Calculated properties

Within r2SCAN, wurtzite AlN with Ca on 16.7% of the cation sites and Zr on 16.7% of the cation sites ((0001) film at +1% biaxial strain, one quasi-random Al32Ca8Zr8N48 cell, single domain) (remark: not checked against measurements) is found to have a stiffness matrix element C11 of 259 GPa, a stiffness matrix element C12 of 123 GPa, a stiffness matrix element C13 of 109 GPa, a stiffness matrix element C33 of 203 GPa and a stiffness matrix element C44 of 86 GPa.